First-principles data

compound & space group & system & method & result \\
\hline
HfNb₅Ti₄Si₆ & #38 & in the unit cell of HfZr₅Ti₄Si₆ & DFT-r2SCAN & density of states within about 0.4 eV of the Fermi level 0.840 states/eV per atom \\
W₃Zr₂N₅ & #166 & - & MACE-MPA-0 (machine-learned potential) & shear modulus (Hill average) 50.21 GPa; Young's modulus (Hill average) 140.2 GPa; elastic constant C11 350.8 GPa; elastic constant C12 270.2 GPa; elastic constant C13 159.1 GPa; elastic constant C33 249.0 GPa \\
lead dihydride & #62 & - & PET-OMat-S (machine-learned potential) & volume 17.7 Å³/atom \\
Sc₂YAlO₆ & #187 & - & SevenNet-l3i5 (machine-learned potential) & elastic constant C44 67.00 GPa \\